First-principles data

| crystal | space group | system | functional | remark | result |
|---|---|---|---|---|---|
| beta-gallium oxide | - | H–Be defect pair (H(i)–Be(Ga)), charge +1, spin 1/2, on the Ga site with 4 O at a mean 1.84 Å, about C1 symmetry, nucleus: Ga with 4 O at 1.81 to 1.93 Å, 1.93 Å from the atom with the most spin | PBEsol on HSE06 geometries | - | quadrupole coupling eQVzz/h of ⁶⁹Ga 25.4 MHz; net spin on the atom (in its Voronoi cell) -0.004 electrons |
| NiSi | Pnma | O-O pair (O off-centre on a vacant Ni site), MnP type structure, 96-site supercell, 2.80 Å apart, on lattice sites 3.34 Å apart, sharing 1 host neighbour, each O beside 3 Si | RPBE on rescaled r2SCAN geometries | not checked against measurements; may include binding to the vacancy beside O | binding energy (positive if they attract) -0.374 eV |